an O vacancy holding one H in amorphous InGaZnO4 of low density (5.53 g/cm³), 22 sampled sites that can trap electrons, Fermi level at the conduction band minimum | HSE06 (relaxed in HSE06) (remark: a learned potential made the glass; not checked against measurements) | percentage of sites with q = +1 as the lowest-energy charge state 95 % | percentage of sites with q = -1 as the lowest-energy charge state 5 %